Calculations on a neutral Sc vacancy in ScZrNi2 in Fm-3m (32-atom cell) with r2SCAN yield a density of states within about 0.4 eV of the Fermi level of 0.758 states/eV per atom.

Calculations on Ag1 F4 Pd1 in P21/c with HISS+SOC (remark: doubtful: a missing or small moment may come from starting with too little spin, or none) yield a theoretical band gap of 0.0 eV.

Calculations on Sr substituting for Y (site 1 of 2) in Y3Sc4N7 in R-3m (1 in 9) with PBEsol (remark: doubtful: it relaxed to a cell whose proportions differ from the given one's by over 8%) yield a substitution energy of 3.8 eV.

With r2SCAN, we obtain for Lu_Cd in CdO (cadmium oxide) in Fm-3m (1 in 16) a lattice constant a of 4.740 Å, a mean distance from the doped site to its 6 nearest neighbours of 2.269 Å and a change in volume per atom of 0.994 %.

Calculations on the (001) facet of Cd2 Cl7 Rb3 in I4/mmm (13.1 Å film) with r2SCAN yield a theoretical smallest direct gap of 3.750 eV.

Calculations on neutral C_i in Ag1 Mn1 Zn1 in P4/nmm (24-atom cell, from the pure elements) with LDA (remark: doubtful: it includes the strain energy of another functional's geometry) yield a defect formation energy of 2.5 eV.

With vdW-DF-cx, we obtain for neutral Va_Y in Ag6 Ca1 Y2 in P6/mmm (27-atom cell) a density of states within about 0.4 eV of the Fermi level of 0.546 states/eV per atom.

Calculations on the (100) surface of Pd3InSn in C2/m (14.6 Å film) with HSE06 yield a theoretical band gap of 0.0 eV.

With PBEsol, we obtain for a (001)-oriented film of Ca1 Sn2 Te3 (about 13 Å thick ({110} on the underlying cubic axes)) an ionization potential of 4.7 eV.

Calculations on neutral Ca_i in Ca2 Mg1 Pd3 Sb4 in P-4m2 (30-atom cell) with GAM yield a density of states within about 0.4 eV of the Fermi level of 0.343 states/eV per atom.

Calculations on YScAgZn in F-43m with PET-OMAD-S (machine-learned potential) (remark: without LO-TO splitting) yield a top optical phonon of 183 cm⁻¹.

With rev-vdW-DF2, we obtain for Hg4 S3 Se1 in Pm a hole mass (harmonic mean over directions) of 0.719 m_e.

With LDA, we obtain for S_Te in PdTe2 (palladium ditelluride) in Pa-3 (1 in 16) a theoretical gap between filled and empty levels of 0.000 eV.

In experiments on TiO2 (rutile, P42/mnm), the density is 4.25 g/cm³. With HSE06, we obtain for TiO2 (titanium dioxide) in P63/mmc a density of 1.843 g/cm³, a mean distance to the nearest neighbour of 1.801 Å, a lattice constant a of 5.884 Å, a lattice constant c of 9.597 Å and a mean distance from Ti to its 4 nearest neighbours of 1.801 Å.

With r2SCAN, we obtain for a two-dimensional (2D) nanosheet of Bi2 Br1 I1 O2 in P4mm (1 layer) (remark: doubtful) an ionization potential of 6.7 eV.

Calculations on Br6 K3 La1 in R-3 with PBEsol (remark: without LO-TO splitting) yield a top optical phonon of 162 cm⁻¹.

With r2SCAN+D3(BJ)-ATM, we obtain for La_Sr in As3 In1 Pd4 Sr2 in C222 (1 in 6) a density of states within about 0.4 eV of the Fermi level of 0.507 states/eV per atom.

With PBEsol+DMFT, we obtain for Ti8N4O in P-4m2 a largest lasting moment of a d shell in the paramagnet of 0.158 μB and a largest instantaneous moment of a d shell of 1.587 μB.

Calculations on KLi2LaI6 in R3 with PBEsol yield a shear modulus (Hill average) of 5.43 GPa, a Young's modulus (Hill average) of 14.49 GPa, an elastic constant C11 of 24.34 GPa, an elastic constant C12 of 14.45 GPa, an elastic constant C13 of 9.11 GPa and an elastic constant C33 of 19.09 GPa.

With r2SCAN+rVV10, we obtain for N16 Re1 Si11 in P1 a largest spin moment on one atom of 0.479 μB.

Calculations on pyrite-type SiN2 with DD-r2SCANH yield a theoretical widest gap near the Fermi level of 7.376 eV and a theoretical gap between filled and empty levels of 7.376 eV.

With PBEsol, we obtain for neutral Va_Cu in Ag4 Cu1 In3 in P3m1 (32-atom cell) (remark: doubtful) a density of states within about 0.4 eV of the Fermi level of 0.292 states/eV per atom.

Calculations on a neutral Cd vacancy (site 1 of 4) in Cd7S5Se2 in I-4m2 (28-atom cell) with GAM yield a net spin moment of the cell of 1.96 μB and a largest spin moment on one atom of 0.266 μB.

With HSE06+D3, we obtain for P2 S7 in P-1 a lattice constant a of 6.256 Å, a lattice constant b of 6.522 Å and a lattice constant c of 11.33 Å.

With PET-OMat-S (machine-learned potential), we obtain for Cd1 La1 Mg1 in Cmcm a shear modulus (Hill average) of 16.18 GPa, a Young's modulus (Hill average) of 42.14 GPa, a highest zone-centre vibration of the computed cell of 216.4 cm⁻¹, a Poisson's ratio (Hill average) of 0.302, a longitudinal speed of sound in a polycrystal of 3.175 km/s and a transverse speed of sound in a polycrystal of 1.690 km/s.

With PET-OMAD-S (machine-learned potential), we obtain for neutral Va_Ga (site 1 of 2) in Ga3 Mg1 Pt12 in P4/mmm (32-atom cell, from the pure elements) a defect formation energy of 2.8 eV.

With r2SCAN, we obtain for the (101) surface of Fe2Pt5Ni3 in P4/mmm (10.6 Å film) a work function of 4.6 eV.

With PET-OMat-S (machine-learned potential), we obtain for neutral Ag_Y in Ag1 Pt1 Y2 in P4/mmm (32-atom cell, from the pure elements) a defect formation energy of 0.8 eV.

Calculations on Cd_Ga in Ga1 Pt1 Sr1 in P63/mmc (1 in 8) with SevenNet-l3i5 (machine-learned potential) yield a substitution energy of 0.8 eV.

Calculations on Sn_Sb in Cu3 Gd3 Sb4 in I-43d (1 in 16) with HSE06 (remark: doubtful) yield a theoretical widest gap near the Fermi level of 0.480 eV.

With MVS, we obtain for Al1 Cu1 Ni1 Ti1 in F-43m a theoretical band gap of 0.0 eV.

With SCAN+rVV10, we obtain for a neutral In-on-Sb antisite (site 3 of 4) in In2Ga3AsSb4 in Imm2 (30-atom cell, from the pure elements) (remark: doubtful: it includes the strain energy of another functional's geometry) a defect formation energy of 1.2 eV.